Computed values

Formula; Case; Functional; Remark; Thermochemical threshold energy at 0 K [eV]
gas-phase dissociative electron attachment e⁻ + RhCp(vtms) → RhCp⁻ + SiMe3(vinyl); vtms: vinyltrimethylsilane; r²SCAN-D4//ωB97X-D3(BJ); not checked against measurements; 1.75
gas-phase dissociative electron attachment e⁻ + AlMe2(NHtBu) → AlMe(NHtBu)⁻ + CH3; -; CCSD(T)//ωB97X-D3(BJ); not checked against measurements; 2.49
the gas-phase dissociative ionization e⁻ + SnMe(NMe2) → SnMe + NMe2⁺ (rearranged) + 2 e⁻; -; ωB97M-V//ωB97X-D3(BJ); not checked against measurements; 8.43
the gas-phase dissociative electron attachment e⁻ + Al(OH)(Me-amd)2 → Al(OH)(Me-amd)⁻ + Me-amd; Me-amd: N,N'-dimethylacetamidinato; r²SCAN-D4//ωB97X-D3(BJ); not checked against measurements; 4.08
neutral loss of OAc on electron ionization of gaseous ZrCl3(OAc) (products: ZrCl3⁺ + OAc + 2 e⁻); -; CCSD(T)//ωB97X-D3(BJ); not checked against measurements; 13.32
gas-phase dissociative electron attachment e⁻ + Nb(SiMe3)F4 → NbF4⁻ + SiMe3; -; B2GP-PLYP-D3(BJ)//ωB97X-D3(BJ); not checked against measurements; 0.52
gas-phase channel e⁻ + W(CO)4·C5H5N → W(CO)4 + C5H5N•⁺ + 2 e⁻; py: pyridine; PBE0-D3(BJ)//ωB97X-D3(BJ); not checked against measurements; 10.73
gas-phase dissociative ionization e⁻ + ScCp2H → ScCpH + Cp⁺ + 2 e⁻; -; PBE0-D3(BJ)//ωB97X-D3(BJ); not checked against measurements; 12.58
gas-phase ion-pair formation e⁻ + Nb(iPr)F4 → Nb(iPr)F3⁺ + F⁻ + e⁻; -; PBE0-D3(BJ)//ωB97X-D3(BJ); not checked against measurements; 9.12
neutral loss of CO on electron ionization of gaseous Fe(C4H6)(CO) (products: Fe(C4H6)⁺ + CO + 2 e⁻); ligand: butadiene; CCSD(T)//ωB97X-D3(BJ); "not checked against measurements; some of this molecule's thresholds have a large triples correction"; 8.34
gas-phase dissociative electron attachment e⁻ + V(SiMe3)Cl3 → V(SiMe3)Cl2 + Cl⁻; -; r²SCAN-D4//ωB97X-D3(BJ); not checked against measurements; 0.36
gas-phase dissociative electron attachment e⁻ + InMe2(tBu) → InMe(tBu)⁻ + CH3; -; CCSD(T)//ωB97X-D3(BJ); not checked against measurements; 1.21
gas-phase dissociative electron attachment e⁻ + Y(NH2)(OEt)2 → Y(OEt)2⁻ + NH2; -; B2GP-PLYP-D3(BJ)//ωB97X-D3(BJ); not checked against measurements; 3.21
gas-phase ion-pair formation e⁻ + PtCp2 → PtCp⁺ + Cp⁻ + e⁻; -; r²SCAN-D4//ωB97X-D3(BJ); "not checked against measurements; a ground state's spin is unsure"; 8.84
the gas-phase ion-pair formation e⁻ + SbCl3(NMe3) → SbCl2(NMe3)⁺ + Cl⁻ + e⁻; -; CCSD(T)//ωB97X-D3(BJ); not checked against measurements; 5.92
gas-phase ion-pair formation e⁻ + GeMe2(CF3) → GeMe(CF3)⁻ + CH3⁺ + e⁻; -; CCSD(T)//ωB97X-D3(BJ); not checked against measurements; 10.44
gas-phase dissociative electron ionization of ScCl3(thf) with loss of Cl⁺, leaving neutral ScCl2(thf) and 2 outgoing electrons; thf: tetrahydrofuran; ωB97M-V//ωB97X-D3(BJ); not checked against measurements; 18.20
dissociative (e,2e) ionization of gas-phase LaCl3(CO) to CO⁺ and neutral LaCl3; -; PBE0-D3(BJ)//ωB97X-D3(BJ); not checked against measurements; 14.46
gas-phase ion-pair formation e⁻ + GeHEt3 → GeEt3⁺ + H⁻ + e⁻; -; CCSD(T)//ωB97X-D3(BJ); not checked against measurements; 9.05
dissociation of an isolated GeF4(PH3) molecule into GeF3(PH3) and F⁻ upon capture of a free electron; -; CCSD(T)//ωB97X-D3(BJ); not checked against measurements; 1.89
gas-phase dissociative ionization e⁻ + NbO(OH)(OiPr)2 → NbO(OH)(OiPr) + OiPr⁺ (rearranged) + 2 e⁻; -; r²SCAN-D4//ωB97X-D3(BJ); not checked against measurements; 10.31
gas-phase ion-pair formation e⁻ + ScCl2(NMe2) → ScCl2⁻ + NMe2⁺ (rearranged) + e⁻; -; PBE0-D3(BJ)//ωB97X-D3(BJ); not checked against measurements; 8.27
gas-phase dissociative ionization e⁻ + ZrCl2(NMe2) → ZrCl2 + NMe2⁺ (rearranged) + 2 e⁻; -; r²SCAN-D4//ωB97X-D3(BJ); not checked against measurements; 9.95
gas-phase dissociative ionization e⁻ + PdF(hfac) → Pd(hfac) + F⁺ + 2 e⁻; hfac: hexafluoroacetylacetonato; ωB97M-V//ωB97X-D3(BJ); not checked against measurements; 20.52
the gas-phase dissociative electron attachment e⁻ + Te(NHMe)(NEtMe) → Te(NEtMe)⁻ + NHMe; -; B2GP-PLYP-D3(BJ)//ωB97X-D3(BJ); not checked against measurements; 0.38
gas-phase ion-pair formation e⁻ + BCl2(OtBu) → BCl(OtBu)⁺ + Cl⁻ + e⁻; -; CCSD(T)//ωB97X-D3(BJ); not checked against measurements; 7.62
gas-phase DEA pathway of WOF4(AsH3) with WOF4⁻ as the ionic fragment and AsH3 as the neutral fragment; -; CCSD(T)//ωB97X-D3(BJ); "not checked against measurements; some of this molecule's thresholds have a large triples correction"; -2.06
the gas-phase dissociative electron attachment e⁻ + ScEt2(NH2) → ScEt(NH2) + C2H5⁻; -; PBE0-D3(BJ)//ωB97X-D3(BJ); not checked against measurements; 3.13
the gas-phase ion-pair formation e⁻ + La(NEtMe)2(OH) → La(NEtMe)2⁺ (rearranged) + OH⁻ + e⁻; -; ωB97M-V//ωB97X-D3(BJ); not checked against measurements; 7.99
the gas-phase ion-pair formation e⁻ + ScCp2Br → ScCpBr⁺ + Cp⁻ + e⁻; -; PBE0-D3(BJ)//ωB97X-D3(BJ); not checked against measurements; 8.41
gas-phase dissociative electron attachment e⁻ + RhCp(vtms)(CO) → RhCp(CO)⁻ + SiMe3(vinyl); vtms: vinyltrimethylsilane; PBE0-D3(BJ)//ωB97X-D3(BJ); not checked against measurements; 0.62
gas-phase dissociative ionization e⁻ + Co(C2Me2)(CO)2(NO) → Co(C2Me2)(CO)(NO) + CO⁺ + 2 e⁻; C2Me2: 2-butyne; PBE0-D3(BJ)//ωB97X-D3(BJ); not checked against measurements; 14.64